DFT results

Task: estimate the r²SCAN result for Nb12Sn3Sb (Fm-3).
Answer: E_form -0.26 eV/atom